- rock-salt CdO(0 0 1) surface, 11.8 Å thick film: LDA (remark: doubtful: it includes the strain energy of another functional's geometry) surface energy 0.90 J/m² [expt.: CdO (Fm-3m): mean surface energy = 0.5 J/m² (rough surface enthalpy from heat of dissolution of powder, heat of solution calorimetry)]
- AlGa7C6 (Pm): r²SCAN (remark: doubtful) mean electron mass 0.23 electron masses
- rhombohedral TiBaO₃, Ru(Ti), 1/9 substitution: HSE06 (remark: doubtful: it includes the strain energy of another functional's geometry) substitution energy 6.93 eV
- CdLi₂SiO₄ (#31), B(Si), 1/4 substitution: N12-SX calculated widest gap near the Fermi level 2.746 eV, calculated gap between filled and empty levels 1.503 eV, net spin moment of the cell 1 μB, largest spin moment on one atom 0.501 μB
- SnPd₅(1 0 0) surface (#12), 8.3 Å thick film: HSEsol calculated band gap 0.00 eV
- Sc2Rh4Zn2B (I4/mmm): BEEF-vdW volume 14.7 Å³ per atom
- Ni₄PtFe₃ (#65): WC density of states within about 0.4 eV of the Fermi level 0.794 states/eV per atom, spin polarisation near the Fermi level -56.27 %, largest spin moment on one atom 2.923 μB
- Y3In3ZrTe8 (R-3m), neutral Te-on-Y antisite, 30-atom cell, from the pure elements: HSE06 (remark: doubtful: it includes the strain energy of another functional's geometry) defect formation energy 5.12 eV
- ordered Ba₀.₇₅Sr₀.₂₅Au (#229), neutral Nᵢ, 32-atom cell, chemical potentials of the pure elements: GGA-PBEsol defect formation energy 0.30 eV
- FeLa(112̄0) surface (#166), 5.9 Å thick film: HSEsol (remark: doubtful: the result may owe much to the strain of another method's geometry) net moment 0.72 μB per atom
- CuAu₆Pd (#123), neutral Va(Au) (next to 8 Au and 4 Pd), cell size N_atoms = 32: GGA-PBEsol density of states within about 0.4 eV of the Fermi level 0.330 states/eV per atom
- Ga₂InSb₃ (#36): GGA-PBEsol volume 30.4 Å³ per atom
- CuBiIn4Se8 (R3m): LDA calculated gap between filled and empty levels 0.000 eV
- Zn₄MoTi₅ (#123): GGA-PBEsol density of states within about 0.2 eV of the Fermi level 0.699 states/eV per atom, shear modulus (Hill average) 55.19 GPa, Young's modulus (Hill average) 145.5 GPa, elastic constant C11 182.2 GPa, elastic constant C12 123.6 GPa, elastic constant C13 108.5 GPa
- NbZr₄N₅ (#166), neutral Va(Zr) (site 1 of 2), cell size N_atoms = 30: GGA-PBEsol (remark: doubtful: the average over energy may be far from the value at the Fermi level itself, and can even change the other way) density of states within about 0.4 eV of the Fermi level 0.327 states/eV per atom
- InBaP(1 1 0) surface (#129), 9.6 Å thick film: r²SCAN mean distance to the nearest neighbour 2.709 Å, distance between the film's outermost nuclei 6.520 Å, shortest distance between two atoms 2.448 Å